DFT results

When MgTiGeO5 [Amm2, no. 38] (under biaxial strain of +4.5% in the (100) plane, other dimensions fixed) is calculated with GLLB-SC, the computed smallest direct gap is 4.326 eV.

We ran HSE06@PBE on Sr2ZrHfO6 (strontium zirconium hafnium oxide) [Cm, no. 8] and found that its computed smallest direct gap is 5.840 eV.